DFT results

HSE06 gives a germanium dangling bond back-bonded to three O atoms with an F atom added, near the interface of GeO2 on germanium(110) (at a depth of 2.0 Å in amorphous GeO2 from interface 2) (remark: one site in one model; the site was built around H, so may be tight; a lower structure may be missing; not checked against measurements) a binding energy (positive if bound) relative to interstitial F 4.9 Å into the amorphous GeO2 (Fermi level at the VBM of Ge) of 2.72 eV, a binding energy (positive if bound) relative to interstitial F 4.9 Å into the amorphous GeO2 (Fermi level at mid-gap of Ge) of 2.39 eV and a binding energy (positive if bound) relative to interstitial F 4.9 Å into the amorphous GeO2 (Fermi level at the CBM of Ge) of 1.97 eV.